{"compound": "AlB2N2Sb", "space_group": "#156", "system": "using the AlB2N2As cell parameters", "method": "DFT-PBEsol", "reflectance (589 nm) [%]": 22.33, "n at 589 nm": 1.520, "extinction coefficient κ (λ = 589 nm)": 1.216, "n at 193 nm": 2.913, "extinction coefficient κ (λ = 193 nm)": 1.302}